Task: estimate the PBEsol+U result for SrPd₄O₈ (R3̄m, No. 166).
Answer: wavenumber of the most intense infrared band 508 cm^-1, IR intensity of the most intense mode 4274 km/mol, infrared intensity sum 6947 km/mol and highest longitudinal-optic (LO) polar mode frequency 603 cm^-1